DFT results

* Zr10AlGaPb6 (P-31m): DFT-PBE theoretical electronic band gap 0.0 eV
* GeN8Si4Zr (Pm): HSE06@PBE theoretical electronic band gap 3.9 eV
* NbSi4Ti (C2/m), under biaxial strain of -0.75% in the (001) plane: WC theoretical electronic band gap 0.0 eV
* Mg2SSe (P3m1): DFT-PBEsol theoretical electronic band gap 2.5 eV
* SSeTeZn3 (P3m1), under biaxial strain of +1.5% in the (11-20) plane: HSE06@PBE theoretical electronic band gap 0.9 eV
* GePt8Si7 (Cm): LAK theoretical electronic band gap 0.0 eV
* BiSbSe3, sheet, under an in-plane biaxial strain of +1.5%: DFT-PBEsol theoretical electronic band gap 0.5 eV
* AlCu3FePd3 (P-4m2): r²SCAN+rVV10 theoretical electronic band gap 0.0 eV
* MnO6PdTi2 (R3), lattice fixed to that of MnNiTi2O6: DFT-PBEsol theoretical electronic band gap 0.0 eV
* platinum ditelluride, sheet, under an in-plane biaxial strain of +2%: HSE06@PBE theoretical electronic band gap 1.1 eV
* Hf9Nb (P-6m2), at 10 GPa: DFT (LDA) theoretical electronic band gap 0.0 eV
* clinoenstatite (MgSiO3) (P21/c), +0.8% biaxial strain in the (010) plane: HSEsol theoretical electronic band gap 6.5 eV; vs observed: unstrained MgSiO3 (enstatite, Pbca): band gap 8.8 eV (300 K, normal-incidence specular reflectance)
* alpha-NaOH (Cmcm), +5.4% shear strain between [100] and [010]: PBEsol+D3(BJ) theoretical electronic band gap 2.8 eV
* GaIn5N6 (P3m1), under uniaxial strain of -1% in the [11-20] direction: PBEsol+D3(BJ) theoretical electronic band gap 0.0 eV
* S3SeW2 (P3m1), under biaxial strain of -1% in the (0001) plane: DFT-PBEsol theoretical electronic band gap 0.8 eV
* AlGa2InP4 (P-4m2), under uniaxial strain of +3% in the [001] direction: GW (G0W0@PBEsol) theoretical electronic band gap 1.9 eV